DFT results

compound & symmetry & case & functional & remark & result \\
\hline
Ag-Ni-In compound Ag12NiIn3 & P4/mmm, no. 123 & +2.4% axial strain in the [001] direction & SOGGA11 & - & calculated band gap 0.00 eV \\
Na5HF4 & C2/m, no. 12 & - & GGA-PBEsol & - & formation energy -2.20 eV/atom \\
Cs2SeI6 & Fm-3m, no. 225 & - & DD-RSH-CAM & - & calculated smallest direct gap 2.235 eV \\
Lu4SiSe3 & I4/mmm, no. 139 & - & DFT-LDA & doubtful: it includes the strain energy of another functional's geometry & formation energy -1.54 eV/atom \\
thallium manganese tin fluoride Tl4MnSnF12 & R-3m, no. 166 & - & SevenNet-0 (machine-learned potential) & - & volume 19.0 Å³/atom \\
nickel boride Ni2B3 & P6_3/mmc, no. 194 & - & DFT-LDA & - & density of states within about 0.2 eV of the Fermi level 0.392 states/eV per atom \\
lead germanide PbGe9 & I-4m2, no. 119 & ε_biax = +1% in the (100) plane & SCAN & - & calculated band gap 0.00 eV \\
CuCoSnSe4 & Imma & - & r2SCAN meta-GGA & - & shear modulus (Hill average) 39.96 GPa; Young's modulus (Hill average) 102.5 GPa; Poisson's ratio (Hill average) 0.283; longitudinal speed of sound in a polycrystal 4.569 km/s; transverse speed of sound in a polycrystal 2.513 km/s \\
Ni-Cu-Al compound Ni2Cu2Al3 & I4mm, no. 107 & ε_biax = -1.2% in the (001) plane & r2SCAN+rVV10 & - & density of states within about 0.2 eV of the Fermi level 0.319 states/eV per atom; energy relative to the unstrained cell 1.316 meV/atom; mean in-plane stress, positive in tension -1.433 GPa \\
Ta2Al3Ti2 & R-3m & - & HSE06 hybrid DFT & - & formation energy -0.08 eV/atom \\
CuGe2SSe2 & P3m1, no. 156 & - & HSE06 hybrid DFT & - & density of states within about 0.4 eV of the Fermi level 0.290 states/eV per atom \\
carbon bisulfide (CS2) & Cmce, no. 64 & - & r2SCAN+rVV10 & - & onset of strong absorption (10 per μm) 3.315 eV; reflectance at 589 nm 17.48 %; refractive index at 589 nm 2.437; extinction coefficient at 589 nm 0.000; refractive index at 193 nm 1.287; extinction coefficient at 193 nm 0.062 \\
Rb4K8SbAsBi2 & Imm2 & - & PBE0 & - & calculated smallest direct gap 0.980 eV \\
calcium bismuth niobium oxide Ca2BiNbO6 & C2/m, no. 12 & -1% axial strain in the [010] direction & HSE06 hybrid DFT & - & lattice constant a 9.889 Å; lattice constant b 5.791 Å; lattice constant c 5.774 Å; density 5.753 g/cm³; mean distance to the nearest neighbour 2.086 Å; shortest distance from Ca to its first shell of neighbours 2.337 Å \\
Pt-Zn-Sn compound Pt3Zn2Sn & P-3m1, no. 164 & - & GGA-PBEsol & - & density 15.00 g/cm³; mean distance to the nearest neighbour 2.635 Å; lattice constant a 4.380 Å; lattice constant c 5.561 Å; mean distance from the Pt site to its first shell of neighbours 2.873 Å \\
NiSeTe & P2_13, no. 198 & - & DFT-LDA & - & volume 18.1 Å³/atom \\